Simulation summary

orthorhombic Zn<sub>4</sub>AuAg<sub>2</sub> (Cmmm, No. 65), 197Au Mössbauer resonance / r²SCAN / quadrupole splitting ΔE<sub>Q</sub> of Au -0.73 mm/s / electric field gradient V<sub>zz</sub> at Au -6.84 ×10²¹ V/m² / η<sub>Q</sub>(Au) 0.06
rhombohedral Zn<sub>12</sub>Au<sub>6</sub>Mn (R-3, No. 148), 197Au Mössbauer resonance / r²SCAN / quadrupole splitting ΔE<sub>Q</sub> of Au 1.65 mm/s / electric field gradient V<sub>zz</sub> at Au 14.8 ×10²¹ V/m² / η<sub>Q</sub>(Au) 0.54
Sr2Ir2O7 (Fd-3m), 193Ir Mössbauer spectrum / r²SCAN / quadrupole splitting ΔE<sub>Q</sub> of Ir -3.05 mm/s / electric field gradient V<sub>zz</sub> at Ir -19.8 ×10²¹ V/m² / η<sub>Q</sub>(Ir) 0.00
Ba2Pt3AuSi4 (P-4m2), 197Au Mössbauer spectrum / r²SCAN / quadrupole splitting ΔE<sub>Q</sub> of Au 0.75 mm/s / electric field gradient V<sub>zz</sub> at Au 7.04 ×10²¹ V/m² / η<sub>Q</sub>(Au) 0.00
monoclinic Pt<sub>2</sub>Ir<sub>2</sub>Co<sub>3</sub> (C2/m, No. 12), 193Ir Mössbauer resonance / r²SCAN / quadrupole splitting ΔE<sub>Q</sub> of Ir 0.50 mm/s / electric field gradient V<sub>zz</sub> at Ir 2.85 ×10²¹ V/m² / η<sub>Q</sub>(Ir) 0.91
monoclinic Pt<sub>5</sub>IrLa<sub>6</sub> (C2/m, No. 12), 193Ir Mössbauer resonance / r²SCAN / quadrupole splitting ΔE<sub>Q</sub> of Ir -0.20 mm/s
hexagonal Zn<sub>4</sub>AuSc (P6/mmm, No. 191), 197Au Mössbauer resonance / r²SCAN / quadrupole splitting ΔE<sub>Q</sub> of Au -1.49 mm/s / electric field gradient V<sub>zz</sub> at Au -14.1 ×10²¹ V/m² / η<sub>Q</sub>(Au) 0.00
monoclinic Au<sub>2</sub>Mg<sub>3</sub>Ca<sub>2</sub> (C2/m, No. 12), 197Au Mössbauer resonance / r²SCAN / quadrupole splitting ΔE<sub>Q</sub> of Au 1.08 mm/s / electric field gradient V<sub>zz</sub> at Au 9.69 ×10²¹ V/m² / η<sub>Q</sub>(Au) 0.55
orthorhombic Zn<sub>2</sub>Ir<sub>2</sub>Ti<sub>3</sub> (Cmmm, No. 65), 193Ir Mössbauer resonance / r²SCAN / quadrupole splitting ΔE<sub>Q</sub> of Ir 1.01 mm/s / electric field gradient V<sub>zz</sub> at Ir 6.50 ×10²¹ V/m² / η<sub>Q</sub>(Ir) 0.24
Sr2RhIrAl4 (Amm2), 193Ir Mössbauer spectrum / r²SCAN / quadrupole splitting ΔE<sub>Q</sub> of Ir 3.39 mm/s / electric field gradient V<sub>zz</sub> at Ir 21.9 ×10²¹ V/m² / η<sub>Q</sub>(Ir) 0.09
monoclinic Al<sub>4</sub>Au<sub>2</sub>Ca<sub>3</sub> (C2/m, No. 12), 197Au Mössbauer resonance / r²SCAN / quadrupole splitting ΔE<sub>Q</sub> of Au 2.10 mm/s / electric field gradient V<sub>zz</sub> at Au 17.6 ×10²¹ V/m² / η<sub>Q</sub>(Au) 0.90
orthorhombic Au<sub>2</sub>Ag<sub>6</sub>Sb (Immm, No. 71), 197Au Mössbauer resonance / r²SCAN / quadrupole splitting ΔE<sub>Q</sub> of Au 0.31 mm/s / electric field gradient V<sub>zz</sub> at Au 2.86 ×10²¹ V/m² / η<sub>Q</sub>(Au) 0.22